Relaxed structures from a DFT study of Zr on Co's site at the basal ⟨a⟩ edge dislocation in Co (P63/mmc)

They can include metastable forms and reference structures, such as a clean host or a free molecule. Learned potentials proposed many of the starting structures, and made any amorphous part.

The defect in the dipole's cell (Co743Zr, net moment 1230.5 μB), relaxed in RPBE with the first 504 atoms held:
744
Lattice="39.1538 0 0 0.0682 24.4975 2.1788 0 0 8.7151" pbc="T T T"
Co 9.427 5.296 0.511
Co 12.111 5.293 0.528
Co 4.012 5.225 0.642
Co 6.728 5.303 0.561
Co 14.832 5.261 0.603
Co 19.924 0.987 0.742
Co 1.569 1.085 0.725
Co 17.309 1.12 0.718
Co 4.181 1.202 0.7
Co 14.694 1.227 0.691
Co 6.795 1.272 0.68
Co 9.428 1.291 0.673
Co 12.07 1.279 0.676
Co 25.227 4.828 0.71
Co 27.77 4.785 0.712
Co 30.311 4.782 0.713
Co 32.853 4.818 0.712
Co 22.678 4.904 0.705
Co 35.397 4.888 0.71
Co 20.113 5.01 0.694
Co 37.952 4.985 0.704
Co 1.378 5.101 0.686
Co 17.511 5.135 0.667
Co 27.724 0.73 0.791
Co 25.126 0.775 0.777
Co 22.529 0.862 0.76
Co 5.88 9.446 0.857
Co 10.704 9.447 0.927
Co 8.297 9.457 0.914
Co 13.114 9.45 0.887
Co 8.098 3.301 1.234
Co 10.758 3.294 1.22
Co 2.815 3.167 1.345
Co 16.056 3.208 1.316
Co 5.452 3.277 1.287
Co 13.414 3.287 1.257
Co 29.032 2.748 1.447
Co 23.881 2.838 1.432
Co 26.457 2.773 1.443
Co 31.605 2.765 1.446
Co 34.178 2.823 1.438
Co 21.295 2.939 1.408
Co 36.756 2.914 1.421
Co 0.197 3.033 1.391
Co 18.688 3.068 1.37
Co 26.546 6.84 1.409
Co 29.05 6.818 1.407
Co 31.555 6.834 1.409
Co 24.046 6.899 1.417
Co 34.058 6.886 1.416
Co 21.556 6.989 1.432
Co 36.555 6.968 1.428
Co 39.034 7.077 1.449
Co 24.162 10.996 1.392
Co 21.711 11.099 1.433
Co 21.816 15.221 1.413
Co 19.091 7.109 1.463
Co 2.326 7.209 1.496
Co 16.668 7.256 1.538
Co 19.27 11.233 1.478
Co 16.831 11.371 1.524
Co 19.377 15.364 1.459
Co 16.923 15.485 1.489
Co 7.018 15.61 1.521
Co 9.498 15.634 1.53
Co 11.977 15.621 1.527
Co 14.454 15.571 1.511
Co 4.726 7.351 1.606
Co 4.603 11.448 1.552
Co 7.053 11.51 1.598
Co 9.497 11.519 1.625
Co 11.937 11.513 1.614
Co 14.385 11.471 1.573
Co 7.105 7.394 1.748
Co 14.284 7.38 1.679
Co 9.499 7.357 1.81
Co 11.901 7.366 1.789
Co 8.084 5.301 2.708
Co 10.768 5.293 2.689
Co 13.466 5.29 2.739
Co 2.685 5.163 2.847
Co 16.184 5.202 2.819
Co 5.364 5.279 2.782
Co 24.104 8.946 2.848
Co 26.58 8.887 2.831
Co 24.179 13.047 2.793
Co 21.736 13.16 2.842
Co 21.909 17.282 2.842
Co 23.828 0.813 2.948
Co 21.228 0.921 2.93
Co 0.264 1.021 2.915
Co 2.875 1.147 2.892
Co 18.617 1.054 2.909
Co 5.487 1.244 2.867
Co 16.001 1.18 2.883
Co 8.109 1.286 2.854
Co 10.75 1.288 2.852
Co 13.384 1.26 2.861
Co 26.499 4.802 2.89
Co 29.041 4.779 2.891
Co 31.582 4.795 2.891
Co 34.124 4.849 2.89
Co 23.953 4.862 2.887
Co 36.673 4.933 2.886
Co 0.084 5.042 2.875
Co 21.398 4.954 2.88
Co 18.818 5.07 2.862
Co 21.639 9.041 2.872
Co 19.189 9.169 2.905
Co 2.234 9.27 2.934
Co 19.297 13.301 2.887
Co 16.854 13.429 2.932
Co 19.474 17.422 2.902
Co 17 17.535 2.927
Co 14.507 17.618 2.94
Co 6.996 17.656 2.944
Co 9.501 17.681 2.947
Co 12.005 17.668 2.946
Co 17.234 21.588 2.938
Co 4.356 21.657 2.92
Co 6.929 21.723 2.91
Co 12.077 21.736 2.91
Co 14.652 21.68 2.919
Co 9.502 21.751 2.907
Co 26.424 0.747 2.964
Co 16.754 9.315 2.956
Co 4.665 9.403 2.997
Co 14.325 9.43 3.032
Co 4.591 13.5 2.958
Co 14.402 13.522 2.971
Co 7.047 13.562 2.987
Co 9.499 13.581 2.998
Co 11.949 13.57 2.994
Co 22.46 21.324 3.022
Co 19.834 21.465 2.972
Co 9.501 9.449 3.107
Co 7.091 9.462 3.068
Co 11.908 9.45 3.091
Co 6.774 3.299 3.437
Co 9.428 3.297 3.399
Co 12.088 3.293 3.412
Co 1.503 3.099 3.549
Co 17.375 3.14 3.523
Co 4.133 3.23 3.496
Co 14.736 3.26 3.465
Co 25.169 2.801 3.617
Co 27.744 2.755 3.625
Co 30.319 2.752 3.626
Co 32.892 2.789 3.622
Co 22.59 2.884 3.6
Co 35.466 2.864 3.609
Co 19.995 3.001 3.57
Co 38.051 2.971 3.586
Co 27.798 6.824 3.586
Co 30.302 6.821 3.586
Co 22.799 6.94 3.602
Co 25.295 6.865 3.591
Co 32.807 6.855 3.591
Co 35.308 6.923 3.6
Co 20.319 7.046 3.622
Co 37.798 7.02 3.615
Co 1.109 7.141 3.646
Co 22.936 11.042 3.591
Co 25.389 10.961 3.555
Co 20.49 11.164 3.634
Co 23.031 15.149 3.56
Co 20.598 15.294 3.617
Co 15.861 19.616 3.647
Co 5.689 19.667 3.643
Co 8.231 19.712 3.642
Co 10.772 19.718 3.642
Co 13.314 19.685 3.644
Co 21.213 23.411 3.63
Co 18.601 23.545 3.607
Co 3.012 23.633 3.595
Co 5.606 23.722 3.579
Co 13.402 23.739 3.573
Co 15.998 23.662 3.589
Co 8.2 23.768 3.565
Co 10.802 23.773 3.561
Co 17.873 7.18 3.671
Co 3.531 7.281 3.721
Co 18.051 11.304 3.68
Co 3.38 11.396 3.708
Co 15.61 11.429 3.727
Co 18.152 15.428 3.654
Co 15.69 15.533 3.68
Co 5.779 15.585 3.692
Co 8.258 15.627 3.706
Co 10.738 15.632 3.709
Co 13.216 15.601 3.699
Co 23.664 19.266 3.73
Co 21.01 19.397 3.677
Co 18.421 19.517 3.656
Co 23.829 23.294 3.657
Co 15.473 7.331 3.782
Co 5.828 11.487 3.755
Co 8.277 11.519 3.794
Co 10.717 11.517 3.803
Co 13.16 11.499 3.775
Co 5.916 7.396 3.861
Co 13.095 7.382 3.925
Co 8.299 7.373 3.97
Co 10.701 7.354 3.988
Co 6.728 5.302 4.919
Co 9.427 5.296 4.868
Co 12.111 5.294 4.886
Co 14.694 1.227 5.049
Co 6.795 1.272 5.037
Co 9.428 1.291 5.031
Co 12.07 1.279 5.034
Co 1.378 5.101 5.043
Co 17.511 5.135 5.024
Co 4.011 5.226 4.999
Co 14.831 5.261 4.96
Co 25.342 8.911 5.017
Co 27.82 8.871 5.004
Co 22.87 8.989 5.038
Co 22.956 13.097 4.997
Co 20.517 13.23 5.044
Co 23.109 17.205 4.966
Co 27.724 0.73 5.149
Co 25.126 0.775 5.135
Co 22.529 0.862 5.118
Co 19.924 0.987 5.099
Co 1.569 1.085 5.083
Co 17.309 1.12 5.075
Co 4.181 1.202 5.058
Co 25.227 4.828 5.067
Co 27.77 4.785 5.07
Co 30.311 4.782 5.07
Co 32.853 4.818 5.07
Co 22.678 4.904 5.063
Co 35.397 4.888 5.068
Co 20.113 5.01 5.052
Co 37.952 4.985 5.061
Co 20.412 9.102 5.065
Co 1.014 9.201 5.09
Co 17.97 9.241 5.106
Co 3.45 9.34 5.14
Co 18.077 13.368 5.088
Co 15.628 13.481 5.131
Co 20.697 17.355 5.057
Co 18.241 17.482 5.096
Co 5.744 17.63 5.119
Co 13.257 17.647 5.123
Co 15.755 17.58 5.113
Co 8.248 17.673 5.125
Co 10.753 17.679 5.126
Co 18.531 21.53 5.132
Co 15.941 21.639 5.106
Co 5.642 21.695 5.093
Co 8.215 21.742 5.087
Co 10.789 21.749 5.087
Co 13.364 21.713 5.092
Co 5.88 9.446 5.214
Co 15.539 9.382 5.171
Co 13.114 9.45 5.245
Co 5.819 13.536 5.153
Co 8.274 13.576 5.174
Co 10.724 13.579 5.176
Co 13.175 13.552 5.164
Co 23.78 21.263 5.231
Co 21.144 21.395 5.174
Co 10.704 9.447 5.285
Co 8.297 9.457 5.272
Co 5.452 3.278 5.645
Co 8.099 3.301 5.591
Co 10.759 3.294 5.577
Co 13.414 3.287 5.615
Co 0.197 3.033 5.748
Co 18.688 3.068 5.727
Co 2.815 3.167 5.703
Co 16.056 3.208 5.674
Co 24.162 10.996 5.749
Co 6.902 23.75 5.75
Co 9.5 23.775 5.739
Co 12.103 23.761 5.744
Co 29.031 2.748 5.805
Co 23.881 2.838 5.789
Co 26.457 2.773 5.801
Co 31.605 2.765 5.803
Co 34.178 2.823 5.795
Co 21.295 2.939 5.766
Co 36.756 2.914 5.778
Co 26.546 6.84 5.767
Co 29.05 6.818 5.765
Co 31.555 6.834 5.767
Co 24.046 6.899 5.774
Co 34.058 6.886 5.774
Co 21.556 6.989 5.789
Co 36.555 6.968 5.786
Co 19.091 7.109 5.82
Co 39.034 7.077 5.806
Co 21.711 11.099 5.791
Co 19.27 11.233 5.835
Co 21.816 15.221 5.771
Co 19.377 15.364 5.816
Co 16.923 15.485 5.847
Co 19.71 19.459 5.843
Co 17.138 19.57 5.829
Co 6.96 19.694 5.821
Co 9.501 19.72 5.82
Co 12.043 19.706 5.822
Co 14.587 19.655 5.824
Co 22.522 23.348 5.822
Co 25.137 23.254 5.847
Co 19.906 23.478 5.797
Co 17.298 23.608 5.777
Co 4.309 23.683 5.766
Co 14.7 23.706 5.76
Co 2.326 7.209 5.854
Co 16.668 7.256 5.895
Co 4.603 11.448 5.91
Co 16.831 11.371 5.882
Co 14.385 11.471 5.93
Co 7.018 15.61 5.879
Co 9.498 15.634 5.888
Co 11.977 15.621 5.884
Co 14.454 15.571 5.869
Co 22.325 19.331 5.877
Co 4.726 7.352 5.964
Co 14.284 7.38 6.036
Co 7.053 11.51 5.956
Co 9.497 11.519 5.982
Co 11.937 11.513 5.972
Co 7.105 7.393 6.106
Co 11.901 7.366 6.147
Co 9.498 7.357 6.167
Co 10.768 5.293 7.047
Co 5.364 5.28 7.14
Co 8.084 5.301 7.065
Co 13.467 5.29 7.097
Co 2.875 1.147 7.249
Co 5.487 1.244 7.225
Co 16.001 1.18 7.24
Co 8.109 1.286 7.211
Co 10.75 1.288 7.21
Co 13.385 1.26 7.218
Co 26.499 4.802 7.247
Co 29.041 4.779 7.249
Co 31.582 4.795 7.249
Co 34.124 4.849 7.248
Co 23.953 4.862 7.244
Co 36.673 4.933 7.244
Co 0.084 5.042 7.233
Co 21.398 4.954 7.237
Co 18.818 5.07 7.22
Co 2.685 5.163 7.205
Co 16.184 5.202 7.176
Co 24.104 8.946 7.205
Co 26.58 8.887 7.188
Co 21.639 9.041 7.229
Co 24.179 13.047 7.151
Co 21.736 13.16 7.199
Co 19.297 13.3 7.245
Co 21.909 17.282 7.2
Co 26.424 0.747 7.322
Co 23.828 0.813 7.305
Co 21.228 0.921 7.288
Co 0.264 1.021 7.273
Co 18.617 1.054 7.266
Co 19.189 9.169 7.262
Co 2.234 9.27 7.291
Co 16.754 9.314 7.314
Co 16.854 13.429 7.289
Co 4.591 13.5 7.315
Co 14.402 13.522 7.328
Co 7.047 13.562 7.345
Co 19.474 17.422 7.259
Co 17.001 17.535 7.285
Co 14.507 17.618 7.297
Co 6.996 17.656 7.302
Co 9.501 17.681 7.305
Co 12.005 17.668 7.304
Co 19.834 21.465 7.33
Co 17.234 21.588 7.296
Co 4.356 21.658 7.278
Co 6.929 21.723 7.268
Co 12.077 21.736 7.267
Co 14.652 21.68 7.276
Co 9.502 21.751 7.265
Co 4.665 9.403 7.354
Co 14.325 9.43 7.389
Co 7.091 9.461 7.426
Co 11.908 9.45 7.449
Co 9.499 13.581 7.356
Co 11.949 13.57 7.351
Co 22.461 21.324 7.38
Co 9.501 9.449 7.464
Co 6.773 3.299 7.794
Co 9.428 3.296 7.756
Co 12.088 3.293 7.769
Co 14.736 3.26 7.823
Co 19.995 3.001 7.927
Co 38.051 2.971 7.944
Co 1.503 3.099 7.906
Co 17.375 3.14 7.881
Co 4.133 3.23 7.853
Co 27.798 6.824 7.944
Co 30.302 6.821 7.944
Co 25.295 6.865 7.948
Co 32.807 6.855 7.948
Co 22.936 11.042 7.948
Co 25.389 10.961 7.912
Co 23.031 15.149 7.917
Co 5.605 23.722 7.937
Co 13.402 23.739 7.93
Co 15.998 23.662 7.947
Co 8.2 23.768 7.922
Co 10.802 23.773 7.919
Co 25.169 2.801 7.975
Co 27.744 2.755 7.982
Co 30.319 2.752 7.983
Co 32.892 2.789 7.979
Co 22.59 2.884 7.958
Co 35.466 2.864 7.967
Co 22.799 6.94 7.959
Co 35.308 6.923 7.958
Co 20.319 7.046 7.98
Co 37.798 7.02 7.973
Co 1.109 7.141 8.003
Co 17.873 7.18 8.028
Co 20.49 11.164 7.992
Co 18.051 11.304 8.037
Co 20.598 15.294 7.975
Co 18.152 15.428 8.011
Co 15.69 15.532 8.037
Co 5.779 15.585 8.049
Co 21.01 19.397 8.035
Co 18.421 19.517 8.013
Co 15.861 19.616 8.005
Co 5.689 19.667 8
Co 8.231 19.712 7.999
Co 10.772 19.718 8
Co 13.314 19.685 8.001
Co 23.829 23.294 8.014
Co 21.214 23.411 7.987
Co 18.601 23.545 7.965
Co 3.012 23.633 7.953
Co 3.531 7.281 8.078
Co 15.473 7.33 8.139
Co 3.38 11.396 8.066
Co 15.61 11.429 8.085
Co 5.828 11.487 8.112
Co 13.16 11.5 8.132
Co 8.258 15.627 8.063
Co 10.738 15.632 8.067
Co 13.216 15.601 8.056
Co 23.664 19.265 8.088
Co 5.916 7.397 8.218
Co 8.276 11.519 8.152
Co 10.717 11.517 8.16
Co 8.298 7.372 8.327
Co 10.701 7.354 8.346
Co 13.095 7.382 8.282
Co 23.109 17.205 9.323
Co 25.342 8.911 9.374
Co 27.82 8.871 9.362
Co 22.87 8.989 9.395
Co 20.412 9.102 9.423
Co 1.014 9.201 9.448
Co 22.956 13.097 9.354
Co 20.517 13.23 9.401
Co 18.077 13.368 9.446
Co 20.697 17.355 9.415
Co 5.642 21.695 9.45
Co 8.215 21.742 9.444
Co 10.789 21.749 9.444
Co 13.364 21.713 9.449
Co 17.97 9.241 9.464
Co 3.45 9.34 9.498
Co 15.539 9.382 9.529
Co 5.819 13.536 9.511
Co 15.628 13.481 9.489
Co 8.274 13.576 9.531
Co 10.724 13.579 9.534
Co 13.175 13.551 9.521
Co 18.241 17.482 9.453
Co 5.744 17.63 9.477
Co 13.257 17.647 9.48
Co 15.755 17.58 9.471
Co 8.248 17.673 9.482
Co 10.753 17.679 9.484
Co 21.144 21.395 9.532
Co 18.531 21.53 9.49
Co 15.941 21.639 9.463
Co 23.78 21.263 9.588
Co 17.298 23.608 10.134
Co 4.309 23.683 10.124
Co 6.902 23.75 10.108
Co 14.7 23.706 10.117
Co 9.5 23.776 10.097
Co 12.103 23.761 10.102
Co 22.325 19.33 10.234
Co 19.71 19.459 10.2
Co 17.138 19.57 10.187
Co 6.96 19.694 10.178
Co 9.501 19.72 10.178
Co 12.043 19.706 10.179
Co 14.587 19.655 10.181
Co 22.522 23.348 10.18
Co 25.137 23.254 10.204
Co 19.906 23.478 10.154
Co 38.119 0.96 0.745
Co 30.322 0.735 0.794
Co 32.921 0.766 0.781
Co 35.518 0.847 0.764
Co 24.246 15.087 1.342
Co 26.615 10.936 1.365
Co 29.066 10.919 1.355
Co 31.516 10.917 1.359
Co 33.972 10.97 1.38
Co 36.428 11.057 1.422
Co 36.319 15.2 1.413
Co 38.779 15.321 1.449
Co 38.873 11.195 1.464
Co 2.16 11.331 1.507
Co 2.078 15.452 1.482
Co 4.544 15.548 1.504
Co 29.015 17.147 2.539
Co 26.648 17.124 2.583
Co 31.346 17.114 2.575
Co 26.626 12.989 2.748
Co 29.063 12.976 2.728
Co 31.502 12.967 2.736
Co 24.286 17.135 2.714
Zr 33.865 17.199 2.676
Co 29.057 8.863 2.823
Co 31.537 8.877 2.829
Co 34.017 8.926 2.844
Co 33.968 13.02 2.781
Co 36.425 13.108 2.823
Co 36.376 17.243 2.834
Co 36.817 0.901 2.936
Co 36.49 9.012 2.866
Co 38.947 9.131 2.892
Co 38.86 13.255 2.873
Co 2.145 13.393 2.916
Co 38.741 17.387 2.893
Co 2.027 17.506 2.921
Co 4.503 17.596 2.935
Co 1.777 21.559 2.942
Co 29.022 0.726 2.972
Co 31.622 0.746 2.967
Co 34.219 0.8 2.953
Co 35.731 21.34 3.009
Co 38.338 21.439 2.976
Co 25.098 21.222 3.079
Co 27.746 21.206 3.122
Co 30.408 21.203 3.125
Co 33.051 21.243 3.095
Co 27.864 15.046 3.436
Co 30.269 15.038 3.429
Co 27.84 10.921 3.538
Co 30.288 10.914 3.535
Co 32.743 10.943 3.547
Co 32.671 14.959 3.496
Co 25.455 15.051 3.484
Co 35.202 11.011 3.58
Co 37.655 11.123 3.624
Co 35.164 15.043 3.57
Co 37.582 15.244 3.608
Co 0.863 15.389 3.648
Co 3.148 19.592 3.649
Co 36.965 23.398 3.64
Co 0.414 23.514 3.616
Co 0.942 11.261 3.665
Co 3.314 15.504 3.674
Co 37.16 19.382 3.685
Co 0.594 19.491 3.66
Co 26.445 23.228 3.676
Co 29.079 23.211 3.682
Co 31.712 23.232 3.678
Co 34.347 23.29 3.658
Co 26.387 19.205 3.811
Co 29.074 19.204 3.838
Co 31.782 19.182 3.802
Co 34.547 19.403 3.785
Co 27.855 17.137 4.734
Co 30.25 17.13 4.732
Co 25.479 17.11 4.817
Co 25.403 13.01 4.948
Co 27.848 12.98 4.913
Co 30.287 12.971 4.908
Co 32.614 17.063 4.897
Co 30.297 8.865 5.003
Co 32.777 8.897 5.014
Co 35.255 8.964 5.033
Co 32.736 12.976 4.95
Co 35.191 13.047 4.995
Co 37.635 13.185 5.029
Co 35.099 17.201 4.999
Co 37.503 17.321 5.037
Co 30.322 0.73 5.148
Co 32.922 0.769 5.138
Co 35.517 0.844 5.124
Co 38.117 0.957 5.105
Co 37.721 9.066 5.057
Co 0.921 13.327 5.076
Co 3.367 13.45 5.117
Co 0.787 17.45 5.092
Co 3.257 17.555 5.109
Co 0.479 21.5 5.138
Co 3.067 21.613 5.109
Co 37.02 21.376 5.178
Co 26.418 21.208 5.283
Co 29.072 21.204 5.302
Co 31.735 21.197 5.287
Co 34.379 21.291 5.269
Co 26.663 15.044 5.634
Co 29.069 15.045 5.606
Co 31.471 15.016 5.637
Co 26.614 10.935 5.723
Co 29.063 10.916 5.715
Co 31.513 10.921 5.718
Co 33.973 10.963 5.74
Co 24.244 15.087 5.7
Co 33.914 15.069 5.658
Co 36.353 15.185 5.748
Co 36.432 11.058 5.779
Co 38.876 11.194 5.824
Co 38.787 15.324 5.81
Co 2.083 15.451 5.841
Co 38.452 19.431 5.849
Co 1.87 19.543 5.833
Co 4.419 19.634 5.824
Co 33.022 23.253 5.845
Co 35.657 23.337 5.829
Co 38.266 23.449 5.807
Co 1.715 23.575 5.784
Co 2.162 11.331 5.865
Co 4.545 15.548 5.862
Co 25.022 19.218 5.949
Co 33.146 19.202 5.936
Co 35.841 19.324 5.902
Co 27.761 23.215 5.858
Co 30.399 23.213 5.854
Co 27.731 19.206 6.01
Co 30.408 19.202 6
Co 26.667 17.124 6.938
Co 29.06 17.143 6.901
Co 31.453 17.119 6.953
Co 33.87 17.102 7.037
Co 26.628 12.989 7.106
Co 29.069 12.98 7.087
Co 31.508 12.972 7.104
Co 33.961 13.019 7.141
Co 24.295 17.136 7.07
Co 36.293 17.243 7.144
Co 29.058 8.865 7.181
Co 31.536 8.876 7.187
Co 34.017 8.924 7.202
Co 36.49 9.012 7.224
Co 36.418 13.115 7.182
Co 38.854 13.261 7.233
Co 38.709 17.387 7.246
Co 29.02 0.732 7.328
Co 31.621 0.744 7.323
Co 34.219 0.801 7.307
Co 36.819 0.901 7.291
Co 38.947 9.132 7.251
Co 2.142 13.394 7.275
Co 2.016 17.506 7.279
Co 4.5 17.596 7.293
Co 38.327 21.43 7.336
Co 1.774 21.558 7.301
Co 25.097 21.223 7.436
Co 33.05 21.215 7.449
Co 35.703 21.304 7.397
Co 27.741 21.209 7.477
Co 30.385 21.216 7.467
Co 27.87 15.049 7.792
Co 30.279 15.043 7.799
Co 32.694 15.044 7.814
Co 25.458 15.052 7.842
Co 27.84 10.923 7.895
Co 30.289 10.919 7.895
Co 32.745 10.939 7.901
Co 35.2 11.011 7.932
Co 35.129 15.097 7.869
Co 37.653 11.127 7.982
Co 0.941 11.263 8.022
Co 37.558 15.252 7.968
Co 0.852 15.392 8.005
Co 3.31 15.505 8.031
Co 37.14 19.362 8.049
Co 0.585 19.485 8.017
Co 3.146 19.591 8.006
Co 26.444 23.23 8.033
Co 29.078 23.216 8.041
Co 31.715 23.232 8.027
Co 34.337 23.28 8.012
Co 36.958 23.384 7.995
Co 0.412 23.511 7.973
Co 31.708 19.228 8.144
Co 34.455 19.242 8.097
Co 26.378 19.206 8.163
Co 29.054 19.211 8.194
Co 27.857 17.141 9.083
Co 30.258 17.144 9.087
Co 32.645 17.153 9.075
Co 25.48 17.11 9.173
Co 35.121 17.158 9.186
Co 25.404 13.011 9.305
Co 27.849 12.984 9.27
Co 30.289 12.986 9.272
Co 32.726 12.977 9.293
Co 35.202 13.046 9.334
Co 30.296 8.864 9.361
Co 32.777 8.896 9.371
Co 35.254 8.965 9.39
Co 37.721 9.067 9.414
Co 37.634 13.197 9.389
Co 0.921 13.329 9.431
Co 37.499 17.318 9.395
Co 0.785 17.449 9.443
Co 3.366 13.451 9.474
Co 3.256 17.555 9.465
Co 37.025 21.363 9.537
Co 0.478 21.497 9.495
Co 3.067 21.612 9.466
Co 26.417 21.208 9.639
Co 31.687 21.259 9.628
Co 34.398 21.271 9.59
Co 29.063 21.213 9.663
Co 26.672 15.045 9.99
Co 33.913 14.982 9.985
Co 29.085 15.051 9.964
Co 31.521 15.074 9.987
Co 1.713 23.574 10.14
Co 35.809 19.292 10.248
Co 33.026 19.37 10.239
Co 38.446 19.427 10.208
Co 1.868 19.541 10.188
Co 4.419 19.633 10.181
Co 27.756 23.218 10.217
Co 30.386 23.232 10.224
Co 33.032 23.253 10.203
Co 35.654 23.343 10.179
Co 38.262 23.448 10.162
Co 25.023 19.216 10.309
Co 27.72 19.209 10.367
Co 30.395 19.219 10.364
